First-principles data

compound  system  method  remark  result
(101) surface of α-cristobalite SiO<sub>2</sub> with 4.9 Q³ silanols/nm²  band of the bend of CH bonded to two C (mixed with the motion of the slab's own bonds; the 8th highest in wavenumber of 8 such; one mode per cell) at the reacting site after the step O-H* + SiPh(OMe)3 → O-SiPh(OMe)2* + MeOH, 1.6 nm² supercell  GGA-PBEsol  not checked against measurements; another conformer than in r2SCAN+rVV10; the product may have lower forms; less sure, as it couples to atoms that were held  IR band intensity per simulation cell (electric field along the surface normal) 0.8 km/mol
β-Si3N4(0001) with 6.0 NH2 and 6.0 NH per nm²  band of the antisymmetric N-H stretch of NH2 bonded to Si (one mode per cell) at the reacting site before the step N-H* + N-HfCl3* → (N)2HfCl2* + HCl (earlier: HfCl4 binds at N-H and loses Cl as HCl), 1.5 nm² cell  GGA-PBEsol  not checked against measurements; rough, from few k-points  infrared band strength per cell, summed over the two in-plane axes 32 km/mol
uncovered (111) face of aluminum  band of the umbrella of CH3 bonded to Si (2 modes per cell) at the reacting site after the step SiMe3* → SiMe2* + Me* (earlier: SiMe3(NMe2) dissociates at its bond to NMe2), 1.1 nm² supercell  r²SCAN+rVV10  not checked against measurements; the product may have lower forms  IR band intensity per simulation cell (electric field along the surface normal) 1.5 km/mol
GaN(10-10), with one NH2 on each top Ga and one H on each top N  band of the bend of NH bonded to three Ga (2 modes per cell) at the reacting site after the step N-H* + HfCl4 → N-HfCl3* + HCl, 1.0 nm² cell  r²SCAN+rVV10  not checked against measurements; the product may have lower forms  IR band intensity per simulation cell (electric field along the surface normal) 6.6 km/mol
p(2×2)-O on Ru(0001) at a quarter monolayer in hcp hollows  band of the antisymmetric Ru-O stretch of O bonded to four Ru (the higher in wavenumber of 2 such; one mode per cell) at the reacting site after the step RuCp2 → Ru(C5H5)* + C5H5*, 1.0 nm² supercell  rev-vdW-DF2  not checked against measurements; another conformer than in r2SCAN+rVV10; the product may have lower forms  IR band intensity per simulation cell (electric field along the surface normal) 0.3 km/mol
amorphous HfO<sub>2</sub> slab bearing 6.7 OH per square nanometer of surface  band of the O-H stretch of weakly hydrogen-bonded OH bonded to two Hf (the lower in wavenumber of 2 such; one mode per cell) at the reacting site before the step O-HfCl3* + H2O → O-HfCl2(OH)* + HCl (earlier: HfCl4 binds at O-H and loses Cl as HCl), 1.2 nm² supercell  GGA-PBEsol  not checked against measurements; one small patch, and a learned potential made the glass  IR band intensity per simulation cell (electric field along the surface normal) 110 km/mol
silicon (001) (clean, 2x1 reconstruction)  band of the symmetric Ge-H stretch of GeH2 bonded to two Ge (one mode per cell) at the reacting site after the step Ge2H6(g) → Ge2H5* + H* (at neighbouring atoms of two dimers in one row (bare Si and bare Ge)), 2.4 nm² supercell  r²SCAN+rVV10  not checked against measurements; the product may have lower forms  IR band intensity per simulation cell (electric field along the surface normal) 28 km/mol
hydroxylated α-Al2O3(0001), with 15.3 bridging OH per nm²  band of the bend of OH bonded to two Al (mixed with the rock of CH3 bonded to Si; the lower in wavenumber of 2 such; 2 modes per cell) at the reacting site before the step O-H* + O-SiMe2(NMe2)* → (O)2SiMe2* + HNMe2 (earlier: SiMe2(NMe2)2 binds at O-H and loses NMe2 as HNMe2), 1.4 nm² cell  GGA-PBEsol  not checked against measurements  IR band intensity per simulation cell (electric field along the surface normal) 9.0 km/mol
AlN(10-10) surface with each top-layer Al capped by one OH and each top-layer N by one H  band of the Al-O stretch of OH bonded to Al (mixed with the bend of OH bonded to Al; 3 modes per cell) at the reacting site before the step O-H* + Hf(NMe2)4 → O-Hf(NMe2)3* + HNMe2, 0.9 nm² supercell  GGA-PBEsol  not checked against measurements  IR band intensity per simulation cell (electric field along the surface normal) 150 km/mol
otherwise H-saturated Ge(110) surface  band of the rock of BH2 bonded to two Ge (mixed with the twist of BH2 bonded to two Ge; one mode per cell) at the reacting site after the step B2H6(g) → BH3* + BH3(g) (at two bonded surface atoms (bare Ge and bare Ge)), 1.4 nm² supercell  GGA-PBEsol  not checked against measurements; the product may have lower forms  IR band intensity per simulation cell (electric field along the surface normal) 0.1 km/mol
amorphous InGaZnO<sub>4</sub> slab bearing 6.9 OH per square nanometer of surface  band of the O-H stretch of weakly hydrogen-bonded OH bonded to Ga (one mode per cell) at the reacting site before the step O-SiH2(NHtBu)* + H2O → O-SiH2(OH)* + tBuNH2 (earlier: SiH2(NHtBu)2 binds at O-H and loses NHtBu as tBuNH2), 1.2 nm² supercell  GGA-PBEsol  not checked against measurements; one small patch, and a learned potential made the glass; rough, from few k-points  infrared band strength per cell, summed over the two in-plane axes 160 km/mol